[r2SCAN+rVV10] amorphous Si3N4 with surface densities of 4.3 NH2 and 4.3 NH per nm², tetrakis(ethylmethylamido)hafnium adsorbed on a full inhibitor layer of acetylacetone (enol) (bound by Hacac + NH2* → C5H7O2* + NH3; 3.4 per nm²), A = 1.16 nm² per cell (remark: one patch of a glass that a learned potential made; the slab has a lower form): nearest-neighbor distance from the molecule's Hf to inhibitor O = 2.42 angstrom, h(Hf) of the precursor above the uppermost heavy atom of the unperturbed layer = 2.4 angstrom, net QTAIM (Bader) charge of the adsorbed species = 0.00 e
[r2SCAN+rVV10] non-crystalline SiO2 with 4.1 surface OH groups per square nanometer, tetrakis(dimethylamido)hafnium adsorbed on a full inhibitor layer of acetic acid (bound by AcOH + OH* → C2H3O2* + H2O; 3.4 per nm²), A = 1.45 nm² per cell (remark: one patch of a glass that a learned potential made; the slab has a lower form): nearest-neighbor distance from the molecule's Hf to inhibitor O = 2.35 angstrom, h(Hf) of the precursor above the uppermost heavy atom of the unperturbed layer = 0.1 angstrom, net QTAIM (Bader) charge of the adsorbed species = 0.06 e
[r2SCAN+rVV10] non-crystalline HfO2 with 6.7 surface OH groups per square nanometer, HfCl4 adsorbed on a full inhibitor layer of acetic acid (bound by AcOH + OH* → C2H3O2* + H2O; 6.7 per nm²), A = 1.19 nm² per cell (remark: one patch of a glass that a learned potential made): nearest-neighbor distance from the molecule's Hf to inhibitor O = 2.09 angstrom, h(Hf) of the precursor above the uppermost heavy atom of the unperturbed layer = 1.1 angstrom, net QTAIM (Bader) charge of the adsorbed species = -0.10 e